| compound | symmetry | case | measured | functional | remark | result |
|---|---|---|---|---|---|---|
| trigonal Ca$_2$SrO$_3$ | P$\bar{3}$m1, no. 164 | at 4 GPa | - | r2SCAN | without LO-TO splitting | highest zone-center phonon 523 cm-1 |
| orthorhombic PdSr$_3$As$_4$ | Immm, no. 71 | - | - | r2SCAN | - | lattice constant a 4.785 Å; lattice constant b 5.825 Å; lattice constant c 15.65 Å; density 5.092 g/cm³; mean distance to the nearest neighbour 2.753 Å; shortest distance from Pd to its first shell of neighbours 2.507 Å |
| cubic AlPd$_2$Mg | Fm$\bar{3}$m, no. 225 | - | - | PET-OMat-S (machine-learned potential) | - | formation energy -0.82 eV/atom |
| monoclinic Ga$_2$Te$_2$S | Cc, no. 9 | - | - | PBEsol | - | formation energy -0.41 eV/atom |
| Ca2Al2O5 | Ima2 | - | - | DD-r2SCANH | - | theoretical smallest direct gap 6.958 eV |
| Ti2AgAl3 | P3m1 | - | - | EAM (force field) | - | volume 17.2 Å³/atom |
| cubic TaAlPb$_2$O$_6$ | Fm$\bar{3}$m, no. 225 | - | - | LDA | - | volume 11.7 Å³/atom |
| tetragonal IrRuSrSi$_2$ | I$\bar{4}$m2, no. 119 | - | - | r2SCAN | - | resistivity times mean free path, ρλ (along c) 11.99 10⁻¹⁶ Ω m² |
| PtRuCuAl3 | Pmm2 | - | - | PET-OMAD-S (machine-learned potential) | - | volume 16.0 Å³/atom |
| monoclinic KH$_2$I | P2$_1$/m, no. 11 | - | - | DD-r2SCANH | - | theoretical smallest direct gap 7.445 eV |
| trigonal Ag$_3$RbTe$_2$ | P$\bar{3}$m1, no. 164 | - | - | PBEsol | - | bulk modulus 13 GPa |
| tetragonal AgPtZn$_2$ | P4/mmm, no. 123 | - | - | r2SCAN | - | density 12.07 g/cm³; mean distance to the nearest neighbour 2.695 Å; lattice constant a 2.829 Å; lattice constant c 7.456 Å; mean distance from the Zn site to its 13 nearest neighbours 2.823 Å |
| cubic InCuIrHf | F$\bar{4}$3m, no. 216 | - | - | HSE12s+SOC | - | volume 16.7 Å³/atom |
| cubic OsSrNa$_2$O$_6$ | Fm$\bar{3}$m, no. 225 | - | - | MACE-MPA-0 (machine-learned potential) | without LO-TO splitting | highest zone-center phonon 850 cm-1 |
| tetragonal Al$_2$LaSb | P4/mmm, no. 123 | - | - | HSE06 | - | elastic constant C33 98.07 GPa; elastic constant C44 48.39 GPa; Poisson's ratio (Hill average) 0.238; longitudinal speed of sound in a polycrystal 4.596 km/s; transverse speed of sound in a polycrystal 2.697 km/s; elastic Debye temperature 309.0 K |
| MgCuSi | P4/nmm | - | - | HSE06 | - | theoretical band gap 0.00 eV |
| NaSe | P63/mmc | on the lattice of NaS | - | HSE06 | - | theoretical band gap 0.00 eV |
| rhombohedral Sc$_2$GeTe | R$\bar{3}$m, no. 166 | - | - | PET-MAD-S 1.6 (machine-learned potential) | - | bulk modulus 62 GPa |
| trigonal Cs$_3$F$_2$Br | P$\bar{3}$m1, no. 164 | -1.5% biaxial strain in the (10-10) plane | - | PBEsol+D3 | - | volume 30.3 Å³/atom |
| tetragonal Mo$_3$Ta | P4/mmm, no. 123 | - | - | rSCAN | doubtful: it includes the strain energy of another functional's geometry | formation energy -0.13 eV/atom |
| cubic ZnNiAs | F$\bar{4}$3m, no. 216 | - | - | PBEsol | - | formation energy -0.25 eV/atom |
| MAX-phase GaTa$_2$C | - | - | - | HSE06 | without LO-TO splitting | highest zone-center phonon 692 cm-1 |
| hexagonal BaGeSb | P$\bar{6}$m2, no. 187 | - | - | r2SCAN-L | doubtful | density of states within about 0.2 eV of the Fermi level 0.457 states/eV per atom; mean Fermi velocity 6.291 10⁵ m/s |
| rhombohedral Zn$_2$Au$_2$Pd | R$\bar{3}$m, no. 166 | at 3 GPa | - | r2SCAN | - | volume 15.1 Å³/atom |
| rhombohedral NiPt | R$\bar{3}$m, no. 166 | - | Pt0.5Ni0.5 (alloy, disordered fcc, Fm-3m): band gap = 0 eV (a metal, no gap) | HSE06 | - | theoretical band gap 0.00 eV |
| tetragonal FeAsO$_4$ | I4$_1$md, no. 109 | - | - | PET-OMat-S (machine-learned potential) | - | shear modulus (Hill average) 91.95 GPa; Young's modulus (Hill average) 207.5 GPa; elastic constant C11 345.8 GPa; elastic constant C12 -90.25 GPa; elastic constant C13 16.99 GPa; elastic constant C33 258.4 GPa |
| orthorhombic Al$_9$Nb$_2$W | Fmmm, no. 69 | - | - | PBEsol | - | formation energy -0.32 eV/atom |
| MgCdZn2Te4 | P3m1 | - | - | r2SCAN+D3(BJ) | - | formation energy -0.63 eV/atom |
| orthorhombic In$_2$Ga$_3$P$_4$Sb | Imm2, no. 44 | on the lattice of Ga3In2As4Sb | - | PET-MAD-S 1.6 (machine-learned potential) | - | lowest optical phonon at the zone centre (negative if imaginary) 49.20 cm⁻¹ |
| rhombohedral Al$_4$PAs$_2$Sb | R3m, no. 160 | - | - | PBEsol | doubtful | mean electronic relative permittivity 10.01; mean lattice thermal conductivity at 300 K 25.88 W/(m K); lattice thermal conductivity across the c axis at 300 K 31.27 W/(m K); lattice thermal conductivity along the c axis at 300 K 15.09 W/(m K); mean lattice thermal conductivity at 300 K with a single isotope of each element 26.08 W/(m K); long-wavelength refractive index (mean over directions) 3.163 |
| tetragonal Sn$_2$HgMgAs$_4$ | I$\bar{4}$, no. 82 | - | - | LDA | - | theoretical band gap 0.00 eV |
| MAX-phase Ti$_2$CGe | - | - | - | HSE03 | - | density of states within about 0.2 eV of the Fermi level 0.309 states/eV per atom |